Simulation summary

(100) silicon with a 2×1 dimer reconstruction and every dimer atom singly F-terminated, etch step (*Si)2(*SiF)SiF + CF3(g) → (*Si)(*SiF)SiF(CF3) + *Si• (CF3• breaking the Si-Si back bond), 1.18 nm² cell by r2SCAN+rVV10 -> length of the new Si-C bond in the product 1.96 Å